We ran r2SCAN+D4 on MgCd3Cu6Ga2 (P3m1, No. 156) (remark: doubtful: it includes the strain energy of another functional's geometry) and found that its energy of mixing from Mg2Cu3Ga and Cd2Cu3Ga in the P63/mmc structure is -6.453 meV/atom.